DFT results

Q: What does HSE give for a normal near-interface C-C bond in model 4 of the polar-face SiO2/4H-SiC stack (1.1 Å into the 4H-SiC from interface 1, the Si face, (0001), of 4H-SiC against SiO2, total charge 0, reaction: C-C + H2S → C-SH + H-C) (remark: one path at one site in one model; an end point may not be fully relaxed; more than one step, with one saddle converged; not checked against measurements)?
A: The transition-state energy relative to the isolated neutral site and gas-phase H2S is 4.83 eV.